According to DD-r²SCANH, rhombohedral HfSn3S8 in R-3m has a calculated smallest direct gap of 1.994 eV. According to DFT-r2SCAN, tetragonal Ca2AgAlTe4 in I-42m has a calculated smallest direct gap of 2.212 eV.